Computed values

r2SCAN predicts that the (100) facet of Cu2NiSr3 [C2/m] (NSP calculation) has a work function Φ of 2.3 eV.

r2SCAN predicts that the (001) facet of RhAcSi3 [C2/m] has a work function Φ of 2.7 eV.

r2SCAN predicts that the (20-21) facet of Rh3W [P63/mmc] has a work function Φ of 4.9 eV.

r2SCAN predicts that the (114) facet of TcMo3V4 [I4/mmm] has a work function Φ of 4.6 eV.

r2SCAN predicts that the (10-11) facet of Fe2Mn4V5 [R-3m] has a work function Φ of 3.8 eV.

r2SCAN predicts that the (151) surface of NbWB [Cmcm] has a work function Φ of 3.9 eV.

r2SCAN predicts that the (10-10) facet of PbZnZr [P63/mmc] has a work function Φ of 4.3 eV.

r2SCAN predicts that the (0001) facet of TlZr2ScB5 [R-3m] has a work function Φ of 4.4 eV.

r2SCAN gives the (210) facet of GaRh2Sc [Fm-3m] a work function Φ of 3.7 eV.

r2SCAN gives the (111) facet of Zr3As [P42/n] a work function Φ of 3.7 eV.

r2SCAN predicts that the (111) surface of ZrW2 [Fd-3m] has a work function Φ of 3.0 eV.

r2SCAN gives the (102) surface of MgFe2Ir4Be [I41/amd] a work function Φ of 4.8 eV.